At the PBEsol level, O-site co-substituted SrTiO<sub>3</sub> perovskite (1 N + 1 F, 8-f.u. cell) (most favorable arrangement found, cell and ions relaxed, space group P1, referred to pseudo-cubic axes a ≤ b ≤ c) (remark: not checked against measurements; its symmetry isn't settled) shows a lattice parameter along the a axis of 3.875 Å, a lattice constant b of 3.876 Å, a c-axis length of 3.953 Å, a V<sub>f</sub>.u. of 59.37 Å^3, an average cation–anion–cation bond angle between linked octahedra of 169.8 deg and a largest departure of a unit-cell angle from 90° of 0.1 deg.
According to r²SCAN, wurtzite GaN with As on 8.33% of the anion sites (stress-free, Ga48N44As4 cell) (remark: not checked against measurements) has a cell parameter a of 3.250 Å and a unit-cell parameter c of 5.293 Å.
At the HSE06 level, Gd-substituted wurtzite GaN (8.33% cation-site substitution) (unstressed, disorder represented by a single Ga<sub>44</sub>Gd<sub>4</sub>N<sub>48</sub> quasirandom cell) (remark: not checked against measurements) shows a cell parameter a of 3.244 Å and a unit-cell parameter c of 5.224 Å.
At the PBEsol level, TiO<sub>2</sub> in the anatase structure with Ti-site substitution of 5 Hf per 8 f.u. (single stress-free SQS cell, P2, axes as in undistorted anatase, a ≤ b) (remark: not checked against measurements) shows a lattice parameter along the a axis of 3.900 Å, a lattice constant b of 3.900 Å, a c-axis length of 10.221 Å, a V<sub>f</sub>.u. of 38.86 Å^3 and a largest departure of a unit-cell angle from 90° of 0.2 deg.
At the r²SCAN level, Ta<sub>2</sub>C (tantalum hemicarbide) (P-3m1) shows a unit-cell edge length a of 3.110 Å, a c-axis length of 4.942 Å and a heat of formation (against diamond) of -0.73 eV atom⁻¹.
According to LDA, zinc blende GaN with Er on 8.33% of the cation sites (stress-free, one quasi-random Ga44Er4N48 cell) (remark: not checked against measurements) has a cell parameter a of 4.512 Å.
At the r²SCAN+rVV10 level, polar orthorhombic (Pca21) ZrO2 with Sr on 3.12% of the cation sites and compensating vacancies on 1.56% of the O sites ((111) film at +1% biaxial strain, one quasi-random Zr31SrO63 cell) (remark: not checked against measurements) shows a cell parameter a of 5.304 Å, a b of 5.086 Å and a unit-cell parameter c of 5.122 Å.
According to r²SCAN+rVV10, wurtzite Al<sub>0.75</sub>Sc<sub>0.25</sub>N carrying Si on the cation sublattice at 2.08% site occupancy and C on the anion sublattice at 2.08% site occupancy (unstressed, disorder represented by a single Al<sub>35</sub>Sc<sub>12</sub>SiCN<sub>47</sub> quasirandom cell) (remark: not checked against measurements) has a cell parameter a of 3.221 Å and a unit-cell parameter c of 4.994 Å.
At the r²SCAN+rVV10 level, polar orthorhombic (Pca21) Hf0.5Zr0.5O2 with Fe on 12.5% of the cation sites and compensating vacancies on 3.12% of the O sites (stress-free, one quasi-random Hf14Zr14Fe4O62 cell) (remark: not checked against measurements) shows a cell parameter a of 5.244 Å, a b of 5.020 Å and a unit-cell parameter c of 5.062 Å.
At the r²SCAN+rVV10 level, polar orthorhombic (Pca21) ZrO<sub>2</sub> with Sc on 6.25% of the cation sites and compensating vacancies on 1.56% of the O sites ((111) film, -2% biaxial strain, one Zr<sub>30</sub>Sc<sub>2</sub>O<sub>63</sub> SQS) (remark: not checked against measurements) shows a cell parameter a of 5.212 Å, a b of 5.021 Å and a unit-cell parameter c of 5.070 Å.
At the r²SCAN level, polar orthorhombic (Pca21) Hf0.5Zr0.5O2 with Ga on 12.5% of the cation sites and Nb on 12.5% of the cation sites (stress-free, one quasi-random Hf12Zr12Ga4Nb4O64 cell) (remark: not checked against measurements) shows a cell parameter a of 5.343 Å, a b of 4.995 Å and a unit-cell parameter c of 5.049 Å.
At the LDA level, a perovskite cell of 4 SrTiO<sub>3</sub> units with 1 of its strontium atoms replaced by barium ((001) film clamped to the lattice of SrMoO3, space group Pm, pseudocubic axes a ≤ b) (remark: not checked against measurements; for one orientation of the dopants) shows a lattice parameter along the a axis of 3.919 Å, a lattice constant b of 3.919 Å, a c-axis length of 3.850 Å, a V<sub>f</sub>.u. of 59.13 Å^3 and an average cation–anion–cation bond angle between linked octahedra of 173.8 deg.
At the r²SCAN+rVV10 level, the 180° polarization domain wall on (10-10) in wurtzite-structure Al<sub>0.667</sub>Ga<sub>0.333</sub>N (zigzag IDB* wall, 1 random configuration, cell size 216 sites) shows a single-domain lattice constant a of 3.126 Å and a c-axis length of the single-domain crystal of 5.048 Å.
At the r²SCAN+rVV10 level, perovskite SrTiO3 with 6 La for Sr and 6 Al for Ti in 8 formula units (one quasi-random cell, stress-free, space group Ama2, pseudocubic axes a ≤ b ≤ c) (remark: not checked against measurements) shows a lattice parameter along the a axis of 3.808 Å, a lattice constant b of 3.814 Å, a c-axis length of 3.814 Å, a V<sub>f</sub>.u. of 55.38 Å^3, an average cation–anion–cation bond angle between linked octahedra of 170.1 deg and a largest departure of a unit-cell angle from 90° of 0.3 deg.
According to PBEsol, Co (cobalt) (P6<sub>3</sub>/mmc) (at a constant hydrostatic pressure of 8 GPa) has a unit-cell edge length a of 2.433 Å and a c-axis length of 3.929 Å.
According to LDA, nonpolar layered hexagonal AlN with its layers kept flat and 16.7% of its cation sites taken by B in unbroken chains along c (Al<sub>40</sub>B<sub>8</sub>N<sub>48</sub> cell at its equilibrium lattice parameters) (remark: not checked against measurements) has a cell parameter a of 3.174 Å and a unit-cell parameter c of 4.152 Å.
According to PBEsol, sphalerite-structure AlN:Ga (8.33 at.% of cations) (unstressed, disorder represented by a single Al<sub>44</sub>Ga<sub>4</sub>N<sub>48</sub> quasirandom cell) has a cell parameter a of 4.387 Å.
At the r²SCAN level, Lu-substituted wurtzite Al<sub>0.83</sub>Sc<sub>0.17</sub>N (8.33% cation-site substitution) (unstressed, disorder represented by a single Al<sub>36</sub>Sc<sub>8</sub>Lu<sub>4</sub>N<sub>48</sub> quasirandom cell) (remark: not checked against measurements) shows a cell parameter a of 3.239 Å and a unit-cell parameter c of 5.034 Å.
At the r²SCAN level, B3-type GaN with cation-site occupancies of 25% Zn and 25% Hf (unstressed, disorder represented by a single Ga<sub>24</sub>Zn<sub>12</sub>Hf<sub>12</sub>N<sub>48</sub> quasirandom cell) (remark: not checked against measurements) shows a cell parameter a of 4.634 Å.
According to LDA, layered hexagonal (held flat) ZnO with Mg on 25% of the cation sites, with the dopants confined to every second basal plane (stress-free, Zn36Mg12O48 cell) (remark: not checked against measurements) has a cell parameter a of 3.403 Å and a unit-cell parameter c of 4.313 Å.
At the PBEsol level, Mg and Hf co-doped wurtzite AlN (16.7% and 16.7% of cation sites, respectively) ((0001) film, +2% biaxial strain, one Al<sub>32</sub>Mg<sub>8</sub>Hf<sub>8</sub>N<sub>48</sub> SQS) (remark: not checked against measurements) shows a cell parameter a of 3.309 Å and a unit-cell parameter c of 4.904 Å.
At the r²SCAN level, Mg and Ta co-doped wurtzite GaN (4.17% and 2.08% of cation sites, respectively) (unstressed, disorder represented by a single Ga<sub>45</sub>Mg<sub>2</sub>TaN<sub>48</sub> quasirandom cell) (remark: not checked against measurements) shows a cell parameter a of 3.198 Å and a unit-cell parameter c of 5.194 Å.
According to PBEsol, cubic (zinc blende) Al<sub>0.75</sub>Sc<sub>0.25</sub>N with 6.25 cation% substitutional Mg and compensating N vacancies (2.08% of N sites) (unstressed, disorder represented by a single Al<sub>33</sub>Sc<sub>12</sub>Mg<sub>3</sub>N<sub>47</sub> quasirandom cell) (remark: not checked against measurements) has a cell parameter a of 4.513 Å.
At the PBEsol level, polar orthorhombic (Pca21) HfO<sub>2</sub> with Y on 6.25% of the cation sites and compensating vacancies on 1.56% of the O sites ((111) film, +2% biaxial strain, one Hf<sub>30</sub>Y<sub>2</sub>O<sub>63</sub> SQS) (remark: not checked against measurements) shows a cell parameter a of 5.282 Å, a b of 5.076 Å and a unit-cell parameter c of 5.104 Å.
According to r²SCAN+rVV10, TiO<sub>2</sub> in the anatase structure with Ti-site substitution of 1 Si per 8 f.u. ((001) epilayer, biaxial strain +2%, SG P-42m, parent anatase axes, a ≤ b) (remark: not checked against measurements) has a lattice parameter along the a axis of 3.806 Å, a lattice constant b of 3.806 Å, a c-axis length of 9.219 Å and a V<sub>f</sub>.u. of 33.38 Å^3.
At the r²SCAN level, ZrO<sub>2</sub>:(Nb,N) in the polar Pca2₁ phase, 12.5% cation-site Nb and 6.25% anion-site N (unstressed, disorder represented by a single Zr<sub>28</sub>Nb<sub>4</sub>O<sub>60</sub>N<sub>4</sub> quasirandom cell) (remark: not checked against measurements) shows a cell parameter a of 5.277 Å, a b of 5.049 Å and a unit-cell parameter c of 5.088 Å.
According to r²SCAN+rVV10, rutile TiO<sub>2</sub>–SiO<sub>2</sub> with (101) superlattice ordering (repeat unit of 1 + 1 cation layers, cell fully relaxed in P21, parent rutile coordinate system) (remark: not checked against measurements) has a lattice parameter along the a axis of 4.317 Å, a lattice constant b of 4.378 Å, a c-axis length of 2.854 Å, a V<sub>f</sub>.u. of 26.97 Å^3 and a largest departure of a unit-cell angle from 90° of 0.7 deg.
According to r²SCAN, Ba1 Cu2 Ga1 (R-3m) has a hexagonal lattice constant a of 4.274 Å and a lattice parameter c (hexagonal setting) of 17.038 Å.
At the LDA level, a rock-salt MgO supercell with 2 of its 16 Mg atoms replaced by Be (epitaxial (001) film, in-plane biaxial strain of +2%, single quasirandom supercell with P1 symmetry, a ≤ b in pseudocubic notation) (remark: not checked against measurements) shows a lattice parameter along the a axis of 4.218 Å, a lattice constant b of 4.226 Å, a c-axis length of 4.086 Å, a V<sub>f</sub>.u. of 18.21 Å^3 and a largest departure of a unit-cell angle from 90° of 0.6 deg.
At the r²SCAN level, Be-substituted wurtzite ZnO (41.7% cation-site substitution) (unstressed, disorder represented by a single Zn<sub>28</sub>Be<sub>20</sub>O<sub>48</sub> quasirandom cell) (remark: not checked against measurements) shows a cell parameter a of 3.006 Å and a unit-cell parameter c of 4.870 Å.
Experimentally, HfRh3 (Pm-3m) has a = 3.916 Å (Cu3Au type). According to r²SCAN, Cu3Au-type HfRh<sub>3</sub> has a unit-cell edge length a of 3.9162 Å.
At the LDA level, layered hexagonal (held flat) AlN with Ca on 25% of the cation sites and Hf on 25% of the cation sites (stress-free, one quasi-random Al24Ca12Hf12N48 cell) (remark: not checked against measurements) shows a cell parameter a of 3.553 Å and a unit-cell parameter c of 4.420 Å.